Calculated properties

formula; symmetry; case; method; remark; result
In₄Ir₃Rh; Im3̄m; -; PET-OMAD-S (machine-learned potential); doubtful: the cell and its end members may not have kept one structure; excess enthalpy over a mechanical mixture of Pm3̄m RhIn and Pm3̄m IrIn -1.063 meV atom⁻¹
Ga₂SeTe₂; Imm2; -; PBEsol; -; "Hill-averaged shear modulus G_H 17.64 GPa; polycrystalline Young's modulus (Hill) 43.50 GPa; Poisson's ratio ν_H in the Hill approximation 0.233; longitudinal acoustic velocity (polycrystalline average) 3.050 km/s; S-wave velocity of the polycrystalline material 1.799 km/s"
Al₄GeIr₅; P4/mmm; -1% uniaxial strain along [110]; MACE-MPA-0 (machine-learned potential); -; V/N 14 A^3/atom
AuInPd₂; Pmm2; -; PBEsol; -; "theoretical density 13.24 g/cc; average nearest-neighbour interatomic distance 2.759 Å; a 2.994 Å; lattice parameter b 3.917 Å; lattice constant c 5.611 Å; mean distance between the Pd site and its first-shell neighbors 2.893 Å"
PtWZr₆; I4/mmm; -; optPBE-vdW; -; density of electronic states g(E) within roughly 0.2 eV on either side of the Fermi level 1.171 states/eV per atom
CoFeGaTi; F4̄3m; -; r²SCAN; -; E_f -0.4 eV/atom
BiGa₂LaO₆; R3; -; SevenNet-l3i5 (machine-learned potential); -; K_0 128 GPa
Cl₃K₂Rb; P3̄m1; -; GW (G0W0 from HSE06); -; calculated direct band gap 8.371 eV
Al₂GaIn₃P₆; C2/m; -; HSE06; -; E_f -0.1 eV/atom
PdV; Pm3̄m; -; HSEsol; doubtful; electron spin polarization in an energy window around E_F 42.87 %
CaZn₃; Pm3̄m; -; HSEsol; -; V/N 20 A^3/atom
AsCo₂S₂Sb; P2₁; +2% uniaxial strain along [001]; r2SCAN+rVV10; -; "E(ε) − E(0) 5.504 meV atom⁻¹; σ (uniaxial, tension positive) 5.641 GPa"
Li₂SbSe₃TeY; Pm; -; rMGGAC; -; electron effective mass 0.38 m_e
Sr2Fe3O5; Cmmm; -; r²SCAN; without LO-TO splitting; maximum zone-center phonon frequency (no LO-TO splitting) 535 cm-1
Ni2PdSn; P4/mmm; -; PBEsol; doubtful; "e-ph resistivity at 300 K (I ∥ ab) 39.91 μΩ-cm; c-axis ρ_e-ph at 300 K 34.68 μΩ-cm; electron-phonon coupling parameter 0.094; electron mean free path (EMFP) at 300 K 12.95 nm"
Al₅AsGaP₅; Cm; -; r²SCAN; -; "shortest Al–neighbor distance in the first coordination shell 2.366 Å; largest Al–ligand distance in the first coordination shell 2.435 Å"
Cd₂SeTe₃Zn₂; R3m; -; r²SCAN; -; "a 4.400 Å; lattice constant c 43.31 Å; theoretical density 5.607 g/cc; average nearest-neighbour interatomic distance 2.653 Å"
AlGaGe₂Ta₈; P422; +2.4% biaxial strain in the (001) plane; PET-OMAD-S (machine-learned potential); -; minimum optical phonon frequency ω_min at the Γ point (imaginary modes negative) 87.12 cm-1
CoLuOP; P4/nmm; -1.5% biaxial strain in the (001) plane; r2SCAN+rVV10; -; net spin moment 0.1 μB per atom
Rb3At2IBr3Cl3; Cm; -; r²SCAN; -; "minimum optical phonon frequency ω_min at the Γ point (imaginary modes negative) 29.08 cm-1; average electronic part of the relative permittivity 3.374; mean long-wavelength refractive index 1.837"
CaNiRhSi₂; I4̄m2; +2.4% uniaxial strain along [110]; PBEsol; without LO-TO splitting; maximum zone-center phonon frequency (no LO-TO splitting) 386 cm-1
IrSb; P63/mmc; +3.6% uniaxial strain along [1-100]; PBEsol; without LO-TO splitting; maximum zone-center phonon frequency (no LO-TO splitting) 183 cm-1
C₄Hf₃Mo; Cmmm; -; HSE06; -; calculated bandgap 0.0 eV
As₂SSc₃; Immm; at 15 GPa; r2SCAN+D3(BJ); -; density of electronic states g(E) within roughly 0.2 eV on either side of the Fermi level 0.247 states/eV per atom